At the rev-vdW-DF2 level, the ring opening of adsorbed cyclo[SiSiSi] to adsorbed SiSiSi on Ru(10-15) (remark: not checked against measurements; an adsorbate's atoms are at most weakly bonded to each other) shows a reaction energy (each species adsorbed separately) of -0.92 eV.

At the r2SCAN level, a Zn atom (bonded to 4 O; 3.58 Å from the defect) at an O vacancy holding one H (charge -1; as H on metal; the missing O was bonded to 2 In, 1 Ga and 1 Zn; nearest metals Zn at 1.8 Å, In at 1.8 Å, Ga at 1.9 Å, In at 2.7 Å and Ga at 3.3 Å) in InGaZnO4 (amorphous, quench rate = 270 K/ps) (remark: such values missed their lab check; a learned potential made the glass; it may ionize in a larger cell; metals trap two of the electrons, and in HSE06 such forms are almost never as stable as charge +1; includes a lasting rearrangement of the glass) shows a quadrupole coupling C_Q of ⁶⁷Zn of 33.6 MHz and a field-gradient asymmetry η of 0.81.

At the RPBE//rev-vdW-DF2 level, the CH3CH2C(O)CHCHCCH + O → CH3CHC(O)CHCHCCH + OH reaction with all species adsorbed on Mo(110) (remark: the barrier may be too low, as DFT didn't follow the whole path) shows an activation barrier from the separately adsorbed reactants of 1.74 eV.

According to HSE06, Mn on Hf's site in monoclinic HfO2 (space group P21/c) (net spin 3 μB at charge 0 and 4 μB at charge -1) (remark: such values missed their lab check) has an emission width at 0 K (electron capture at charge 0) of 0.60 eV.

At the PBEsol on HSE06 geometries level, the (Au_{Si} + N_{Si}) complex in Si (charge +1, spin 1/2, about C1 symmetry, nucleus: Si with 4 Si at 2.35 to 2.39 Å, 5.97 Å from the atom with the most spin) (remark: the isotropic part lacks core polarization) shows an isotropic ²⁹Si hyperfine coupling a of -11.0 MHz and an axial ²⁹Si hyperfine coupling b (A∥ = a + 2b) of -2.98 MHz.

According to r²SCAN+rVV10, tetrakis(dimethylamido)titanium adsorbed on a full inhibitor layer of acetylacetone (enol) (bound by Hacac + NH2* → C5H7O2* + NH3; 3.4 per nm²), less one molecule per cell, on amorphous Si3N4 with 4.3 NH2 and 4.3 NH per nm² (1.16 nm² cell) (remark: not checked against measurements; one patch of a glass that a learned potential made; the slab has a lower form) has a molecular adsorption energy (negative if bound) of -0.66 eV.

At the PBEsol ΔSCF on r²SCAN+rVV10 geometries level, a C atom (in C6H17HfN2O; bonded to 3 H and N; 3.9 Å above the adsorbate-free surface's top heavy atom) of the adsorbed product of the step O-Hf(NEtMe)3* + H2O → O-Hf(NEtMe)2(OH)* + HNEtMe (earlier: Hf(NEtMe)4 binds at O-H and loses NEtMe as HNEtMe) on (101) surface of α-cristobalite SiO2 with a single-silanol density of 4.9 nm⁻² (surface concentration Γ = 0.61 nm⁻²) (remark: its lab check passed, but had no case like this; the product may have lower forms) shows a core-level C 1s binding energy (from the vacuum level of the adsorbate-free surface, calibrated to one measured line) of 290.60 eV.

At the r²SCAN + defect scattering theory level, B substituting for Ni in an off-center position in orthorhombic NiSi (space group Pnma) (remark: not checked against measurements) shows a residual resistivity in the dilute limit (averaged over directions) of 30.4 μΩ cm per at.%, a residual resistivity in the dilute limit (along a) of 26.0 μΩ cm per at.%, a residual resistivity in the dilute limit (along b) of 25.1 μΩ cm per at.% and a residual resistivity in the dilute limit (along c) of 40.1 μΩ cm per at.%.